According to r²SCAN, the Hg_Si defect in quartz (SiO2) (P3221) (net spin moment: 1 μB for charge -1, 0 μB for charge -2, metastable defect configuration for charge -1) (remark: from an extrapolated curve; such barriers missed their lab check, and real ones can be far lower) has a classical thermal barrier for hole capture from the 1D configuration-coordinate model, starting charge state -2 of 2.33 eV.
At the r²SCAN level, interstitial Au in 4H-SiC (P63mc) (net spin 1 μB at charge 0 and 0 μB at charge -1, in a metastable form at charge 0) (remark: one charge is never the lowest (negative U); from an extrapolated curve; such barriers missed their lab check, and real ones can be far lower) shows a classical thermal barrier for hole capture from the 1D configuration-coordinate model, starting charge state -1 of 1.51 eV.
According to DD-r2SCAN, the Au_Si-In_Si associate in Si (M_tot = 1 μ_B at q = -1, M_tot = 0 μ_B at q = -2) (remark: such barriers missed their lab check, and real ones can be far lower) has a classical thermal barrier for electron capture from the 1D configuration-coordinate model, starting charge state -1 of 0.01 eV, an activation barrier for capture of an electron at charge -1, Marcus model of 0.01 eV and a Marcus hole-capture barrier, q = -2 of 1.87 eV.
According to r²SCAN, Ag on Hf's site in monoclinic HfO2 (P21/c) (net spin 1 μB at charge 0 and 0 μB at charge -1) (remark: one charge is never the lowest (negative U); from an extrapolated curve; such barriers missed their lab check, and real ones can be far lower) has a classical thermal barrier for electron capture from the 1D configuration-coordinate model, starting charge state 0 of 2.37 eV and an activation barrier for capture of an electron at charge 0, Marcus model of 2.23 eV.